{"formula": "La2Ni3AuSi4", "sg": "P-4m2", "xc": "r2SCAN", "interband part of Im ε(ω) at a photon energy of 0.5 eV": 41, "interband part of Im ε(ω) at a photon energy of 0.75 eV": 29, "interband part of Im ε(ω) at a photon energy of 1 eV": 26, "interband part of Im ε(ω) at a photon energy of 1.25 eV": 23, "interband part of Im ε(ω) at a photon energy of 1.5 eV": 15, "interband part of Im ε(ω) at a photon energy of 2 eV": 13}
{"formula": "CaLaIrCu", "sg": "Amm2", "xc": "r2SCAN", "interband part of Im ε(ω) at a photon energy of 0.5 eV": 35, "interband part of Im ε(ω) at a photon energy of 0.75 eV": 35, "interband part of Im ε(ω) at a photon energy of 1 eV": 19, "interband part of Im ε(ω) at a photon energy of 1.25 eV": 19, "interband part of Im ε(ω) at a photon energy of 1.5 eV": 13, "interband part of Im ε(ω) at a photon energy of 2 eV": 18}
{"formula": "CaPt2In5", "sg": "Immm", "xc": "r2SCAN", "worst-axis resistivity scaling figure of merit ρ_0 × λ [×10⁻¹⁶ Ω m²]": 23.9}
{"formula": "NaPb2IO6", "sg": "P21/c", "xc": "r2SCAN", "n-type DOS effective mass [m₀]": 2.2, "effective density of states at the conduction band edge at 300 K [per cm³]": 8.4e+19, "splitting between the lowest and second-lowest conduction bands [eV]": 0.17, "effective hole mass [m₀]": 2.2, "density of states effective mass of holes [m₀]": 5.6, "VB effective density of states at 300 K [per cm³]": 3.3e+20}
{"formula": "Li4CoPoO6", "sg": "C2", "xc": "r2SCAN+U", "Néel temperature [K]": 4.0, "magnetic transition temperature from mean-field theory (MFT) [K]": 5.4, "Curie–Weiss θ [K]": -3.6, "bandwidth of spin-wave excitations [meV]": 1.1, "spin-wave velocity v_sw (maximum) [km/s]": 0.50, "smallest spin wave velocity [km/s]": 0.23}
{"formula": "CuNi5Te8", "sg": "F-43m", "xc": "r2SCAN", "plasma frequency [eV]": 3.43, "rms electron group velocity at E_F [×10⁵ m/s]": 4.17, "ρ·λ [×10⁻¹⁶ Ω m²]": 19.8}
{"formula": "KZnCrTe3", "sg": "P21/m", "xc": "r2SCAN+rVV10", "avg. Bader vol. (K) [Å3]": 22.4, "avg. Bader vol. (Zn) [Å3]": 15.3, "avg. Bader vol. (Cr) [Å3]": 12.7, "avg. Bader vol. (Te) [Å3]": 41.9}
{"formula": "Y3ScPt12", "sg": "P4/mmm", "xc": "r2SCAN", "real part of the relative permittivity at 633 nm": 22, "ε_2 at 633 nm": 22}